Formula; System; Functional; Remark; Result
initially clean m-HfO2(-111) with an adsorbed HCl density of 1.5 × 10¹⁴ cm⁻²; reaction HCl(g) → HCl(surface, split or whole), in-plane supercell area: 1.31 nm2; HSE06//r²SCAN+rVV10; not checked against measurements; "mean energy of reaction for building up this coverage from zero -1.83 eV; average ΔE of reaction over the coverage range from 0.8 per nm² to the present coverage -1.82 eV"
clean Pt(111) surface after uptake of 1.2 H atoms/nm²; reaction 1/2 H2(g) → H(surface), in-plane supercell area: 0.80 nm2; r²SCAN+rVV10; "this method missed its lab check; r2SCAN+rVV10's magnetism here may be an artefact"; mean energy of reaction for building up this coverage from zero -0.60 eV